Calculated properties

CrOCl (chromium(III) oxide chloride), ultrathin sheet / GGA-PBEsol / max. atomic spin moment ms: 2.391 μB
Ge2SiN4 (Pm), +2% uniaxial strain along [010] / HSE06@PBE / calculated band-gap energy: 4.46 eV